{"compound": "Pt2AuCu intermetallic", "space_group": "R-3m, No. 166", "system": "(11-20) slab, 12.4 Å thick film", "method": "HSE06", "remark": "doubtful", "electronic DOS in a window of about ±0.2 eV centered on the Fermi energy [states/eV per atom]": 0.460}
{"compound": "rutile TiO2", "space_group": "P42/mnm, No. 136", "system": "Ca_Ti center, substituted fraction x = 1/16", "measured": "undoped TiO2 (rutile, P42/mnm): band gap 3.0 eV (direct)", "method": "DD-RSH-CAM", "calculated largest eigenvalue gap in the neighborhood of the Fermi level [eV]": 2.562, "calculated HOMO-LUMO gap [eV]": 1.150, "net spin magnetic moment per cell [μB]": 2, "maximum site-projected spin moment [μB]": 0.617}
{"compound": "potassium zinc antimonide K4ZnSb2", "space_group": "R-3m, No. 166", "system": "(11-20) slab, 5.9 Å thick film", "method": "HSE12", "electron affinity (EA) [eV]": 1.42}
{"compound": "ordered W0.75Mo0.25C (100) surface", "space_group": "Imm2, No. 44", "system": "7.2 Å thick film", "method": "r2SCAN", "E_surf [J m-2]": 3.90}
{"compound": "CdZn3O4", "space_group": "Pmn21", "system": "Mg substituting for Cd, 1 in 4", "method": "r2SCAN+D3(BJ)-ATM", "ΔE_sub [eV]": -3.38}
{"compound": "IrSbTe", "space_group": "P213", "system": "(001) surface, 12.8 Å film", "method": "r2SCAN", "E_surf [J m-2]": 1.06}
{"compound": "BaMgAuGa2 intermetallic", "space_group": "Imm2, No. 44", "system": "(100) slab, 4.5 Å thick film", "method": "HISS+SOC", "work function [eV]": 2.54}
{"compound": "yttrium scandium gallium nitride Y3Sc2GaN6", "space_group": "Cm, No. 8", "method": "HSE06", "lattice parameter a [angstrom]": 14.46, "cell length b [angstrom]": 3.330, "lattice constant c [angstrom]": 6.716}
{"compound": "Pt1 Se4 Te1", "system": "sheet", "method": "HSE06", "ionization potential (IP) [eV]": 5.38}
{"compound": "rock-salt SnSe", "system": "V_Sn^0 center, 32-atom simulation cell", "method": "r2SCAN", "mean outward displacement of first-shell atoms from the defect site [angstrom]": 0.034, "maximum displacement of a host atom from its unrelaxed position [angstrom]": 0.073}
{"compound": "Ta2WSe4Te2", "space_group": "P3m1", "system": "P substituting for Te (site 1 of 2), 1 in 8", "method": "rVV10", "remark": "doubtful: the cells may differ in a second way, such as a distortion that only some of them made, so their differences needn't come from the stated change", "electronic DOS in a window of about ±0.4 eV centered on the Fermi energy [states/eV per atom]": 0.575}
{"compound": "Ni2AuCu", "space_group": "P4mm", "system": "(110) surface, 7.7 Å film", "method": "WC", "remark": "doubtful: it includes the strain energy of another functional's geometry", "E_surf [J m-2]": 2.13}
{"compound": "Ga4As2PBi", "space_group": "P-42m", "method": "HSEsol", "volume per atom [Å^3/atom]": 23.5}
{"compound": "potassium gold cadmium sulfide KAuCdS2", "space_group": "P2/c, No. 13", "system": "(010) slab, 5.3 Å thick film", "method": "HISS", "calculated direct gap E_g,dir [eV]": 3.422}
{"compound": "LaAg8Zn4 intermetallic", "space_group": "I4/mmm, No. 139", "method": "r2SCAN", "lattice parameter a [angstrom]": 9.408, "lattice constant c [angstrom]": 5.211}
{"compound": "Ge5Si5C2", "space_group": "P3m1", "system": "neutral Si-on-C antisite (4-fold site), 36-atom cell, from the pure elements", "method": "MS-B86bl", "remark": "doubtful: it includes the strain energy of another functional's geometry", "defect formation energy [eV]": -2.04}
{"compound": "vanadium nickel silicide VNiSi", "space_group": "P3m1, No. 156", "system": "Sn_Si center (next to 4 Ni and 6 V), substituted fraction x = 1/12", "method": "r2SCAN", "remark": "doubtful", "electronic DOS in a window of about ±0.4 eV centered on the Fermi energy [states/eV per atom]": 0.534, "spin polarization around the Fermi energy [%]": 22.28, "net spin magnetic moment per cell [μB]": 7.751, "maximum site-projected spin moment [μB]": 1.240}
{"compound": "1T-TiS2", "space_group": "P-3m1", "system": "sheet, 3 layers", "method": "r2SCAN+D3(BJ)", "electron affinity (EA) [eV]": 5.86}
{"compound": "A15 Nb3Ge", "space_group": "Pm-3n", "system": "Li substituting for Ge, 1 in 8", "method": "HSE06", "ΔE_sub [eV]": 3.12}
{"compound": "Pt (311) surface", "space_group": "Fm-3m, No. 225", "system": "5.9 Å thick film", "measured": "Pt (Fm-3m): work function 5.3 eV (electrode metal)", "method": "BEEF-vdW", "work function [eV]": 6.12}
{"compound": "Hf1 Li2 O6 Te1", "space_group": "R3, No. 146", "system": "V_Hf^0 center, 70-atom simulation cell", "method": "SCAN+rVV10", "net spin magnetic moment per cell [μB]": 4, "maximum site-projected spin moment [μB]": 0.667}
{"compound": "PtIn2", "space_group": "Fm-3m", "system": "Na substituting for In, 1 in 16", "method": "HSE06", "electronic DOS in a window of about ±0.4 eV centered on the Fermi energy [states/eV per atom]": 0.323}
{"compound": "CuAu5Sn4 intermetallic", "space_group": "I4, No. 79", "system": "(110) slab, 17.8 Å thick film", "method": "PBEsol", "E_surf [J m-2]": 0.63}
{"compound": "NbSn2", "space_group": "Fddd", "method": "LAK", "electronic DOS in a window of about ±0.4 eV centered on the Fermi energy [states/eV per atom]": 0.473}